Formula; Space group; System; Method; V/N [Å3/atom]
SrFe₂Si₂; I4/mmm; no spin; DFT-r2SCAN; 17.0